Calculated properties

At the r²SCAN+rVV10 level, an unsupported 8-cation-layer (101) slab cleaved from ferroelectric o-ZrO<sub>2</sub> (Pca21) (polar axis c, bare) (remark: not checked against measurements; it may have no barrier to the lower form; only metastable) shows an avg. O bond length (O CN = 2, negative polar face) of 2.00 angstrom, a mean Bader charge on O atoms coordinated to 2 cations on the negatively poled surface of -1.24 e, an avg. O bond length (O CN = 3, negative polar face) of 2.15 angstrom and a mean Bader charge on O atoms coordinated to 3 cations on the negatively poled surface of -1.31 e.

According to transition-state theory on HSE06-D3(BJ)//r²SCAN+rVV10, the reaction Si2H6(g) → Si2H5* + H* (dissociative adsorption) at the two atoms of one dimer (bare Si and bare Si) on Si(001)-2×1, clean, simulated with four surface dimers per cell (1.18 nm² cell) (remark: r2SCAN+rVV10 missed its lab check on barriers) has a log10(rate/s⁻¹) per free site from the gas at 1 Torr, 600 °C of 4.4, a log10(rate/s⁻¹) per free site from the gas at 1 Torr, 800 °C of 3.9, a log10(rate/s⁻¹) per free site from the gas at 1 Torr, 1000 °C of 3.6, a log10 k (s⁻¹) for barrier crossing from the adsorbed state, 400 °C of 11.1, a log10 k (s⁻¹) for barrier crossing from the adsorbed state, 600 °C of 11.3 and a log10 k (s⁻¹) for barrier crossing from the adsorbed state, 800 °C of 11.4.